Calculated properties

Calculations on ZnAlPS [Pmn2_1, orthorhombic] with r²SCAN yield a density of 3.22 g/cm³, an energy above competing phases of -6 meV/atom and a cohesive energy of 3.72 eV/atom. With r²SCAN+rVV10, we obtain for Sc2Co [I4/mcm, tetragonal] a density of 4.44 g/cm³, an energy above competing phases of 71 meV/atom, a cohesive energy of 4.58 eV/atom and a states at Fermi level of 0.96 per eV per atom. With a fit to the RPA's screening (on r²SCAN's bands), we obtain for CuAlSeS [Cc] an inverse range of the screening of 1.26 Å⁻¹. With r²SCAN, we obtain for cubic Laves phase NaPt2 a bulk modulus of 139 GPa. Calculations on CaAuIn2 [Cmcm, orthorhombic] with the Boltzmann equation for a metal (on r²SCAN's electron-phonon coupling, with PBEsol's spin-orbit correction) yield a mean free path of electrons at 300 K in r2SCAN, with any correction for spin-orbit coupling of 13.3 nm, a phonon-limited resistivity at 300 K in r2SCAN, with any correction for spin-orbit coupling of 17.38 μΩ cm, a resistivity at 300 K of a square wire 8 nm wide in r2SCAN, with any correction for spin-orbit coupling of 35.4 μΩ cm, a Drude lifetime of the electrons at 300 K in r2SCAN, with any correction for spin-orbit coupling of 15.0 fs, a ratio of the highest to the lowest resistivity by direction of 1.45 and a phonon-limited resistivity at 300 K along the best direction of 14.46 μΩ cm. Calculations on Mn2CoGe [Imm2, orthorhombic] with r²SCAN yield a bulk modulus of 114 GPa. Calculations on ErNiSn [Pnma, orthorhombic] with anisotropic Eliashberg theory in r²SCAN yield a superconducting temperature by anisotropic Eliashberg theory in r2SCAN of 0.2 K. Calculations on BaLaGa3O7 [Cmm2, orthorhombic] with r²SCAN yield a formation energy of -2.67 eV/atom. Calculations on GaRuO4 [P2_1/c, monoclinic] with HSE06 yield a calculated least direct gap of 1.79 eV. Calculations on Ga2SnTe [I-42d, tetragonal] with r²SCAN with spin-orbit coupling yield an inversion energy by r2SCAN (negative if inverted) of 0.21 eV. With r²SCAN, we obtain for Ni2O3 [R-3c] a formation energy of -1.07 eV/atom. Measurements on Ni2O3 (phase not stated) find a formation enthalpy of -1.015 eV/atom. Calculations on Ca3ScPd4 [P4/mmm, tetragonal] with r²SCAN yield a density of 5.96 g/cm³, an energy above competing phases of 10 meV/atom, a cohesive energy of 4.06 eV/atom and a states at Fermi level of 0.45 per eV per atom. With HSE06, we obtain for RbTbCdTe3 [Cmcm] (remark: 4f levels left out) a calculated band gap of 2.16 eV. Calculations on KAlTe2 [I4/mcm, tetragonal] with r²SCAN yield a net magnetic moment of 0.00 μB/atom. With r²SCAN, we obtain for a (101) slab of MgSn [P4/mmm, tetragonal] a surface energy of 0.46 J/m2. With r²SCAN's bands fitted to HSE06's (with spin-orbit coupling), we obtain for cubic ZnIn2S4 [Fd-3m] (temperature: 900, bands: hse06, carriers: holes, doping: 19) a band gap of the bands used, in HSE06 with spin-orbit coupling of 2.37 eV. Calculations on Th2PbC [R-3m] with Ziman's formula (on r²SCAN's electron-phonon coupling, with PBEsol's spin-orbit correction) yield a rise of the phonon-limited resistivity with temperature at 300 K in r2SCAN, with any correction for spin-orbit coupling of 0.353 % per K. Calculations on erbium iron garnet (Er3Fe5O12) with r²SCAN yield a shear modulus of 77 GPa and a Young's modulus of 201 GPa. Calculations on a (0001) slab of Hf4CO [R-3m, rhombohedral] with r²SCAN+rVV10 yield a surface energy of 1.26 J/m2. With the Boltzmann equation for a metal (r²SCAN, scaled by Ziman's formula, with PBEsol's spin-orbit correction), we obtain for Hf2NbTe2 [I4/mmm] a phonon-limited resistivity at 77 K by Ziman's formula in r2SCAN, with any correction for spin-orbit coupling of 7.27 μΩ cm. With r²SCAN, we obtain for ZrAuGa [P-6m2] a bulk modulus of 139 GPa. With r²SCAN+rVV10, we obtain for BiSc2O2 [I4/mmm, tetragonal] a bulk modulus of 89 GPa. Calculations on HfIrSn [P-62m, hexagonal] with r²SCAN yield a density of 14.28 g/cm³, an energy above competing phases of 43 meV/atom, a cohesive energy of 6.33 eV/atom and a states at Fermi level of 0.17 per eV per atom. With r²SCAN, we obtain for Cu2ZnSnS4 [Pmn2_1, orthorhombic] a net magnetic moment of 0.00 μB/atom. Calculations on Ba5Ga2Bi [I4/mcm] with r²SCAN, with independent particles yield a film's extinction coefficient k at 365 nm of 1.97 and a film's refractive index n at 365 nm of 2.25. Calculations on YInSe3 [Pnma, orthorhombic] with derived from perturbation theory for the dielectric response (r²SCAN) yield a largest principal refractive index of 3.22 and a mean Born charge of In of 3.89 e. Calculations on Tm3Os [Pnma, orthorhombic] with r²SCAN yield a volume of 25.0 Å³/atom. With r²SCAN, we obtain for Zr3TlS [Pm-3m, cubic] a volume of 22.5 Å³/atom. With r²SCAN, we obtain for Zr4Ru [I4/m, tetragonal] a root-mean-square Fermi velocity of 3.48 10⁵ m/s, a plasma frequency along a of 3.67 eV, a plasma frequency along b of 3.67 eV and a plasma frequency along c of 5.04 eV. Calculations on a (211) slab of Sc4PtGa3 [Im-3m, cubic] with r²SCAN yield a surface energy of 1.27 J/m2. Calculations on MgCd2Te3 [Cc, monoclinic] with r²SCAN+rVV10 yield a lattice thermal conductivity along a at 300 K by the Boltzmann equation in r2SCAN of 3.57 W/(m K), a lattice thermal conductivity along b at 300 K by the Boltzmann equation in r2SCAN of 3.35 W/(m K), a lattice thermal conductivity along c at 300 K by the Boltzmann equation in r2SCAN of 3.71 W/(m K), a free path beyond which half of the heat is carried at 300 K by the Boltzmann equation in r2SCAN of 154.4 nm, a mean lattice thermal conductivity with one isotope of each element at 300 K by the Boltzmann equation in r2SCAN of 3.52 W/(m K) and a share of the heat-carrying phonons' scattering that is by four-phonon collisions at 300 K by the Boltzmann equation in r2SCAN of 24.0 %. With r²SCAN, we obtain for t-ZrO2 a formation energy of -3.71 eV/atom. When ZrO2 (monoclinic, P21/c) is measured, the formation enthalpy is -1080 kJ/mol (298 K).